Calculated properties

| Compound | Space group | Method | Result |
|---|---|---|---|
| CdZnO₂ | P3m1, no. 156 | SevenNet-l3i5 (machine-learned potential) | V/N 14.7 Å³/atom |
| Lu₃GaN₄ | Pm3̄m, no. 221 | MACE-MPA-0 (machine-learned potential) | bulk elastic modulus 192 GPa |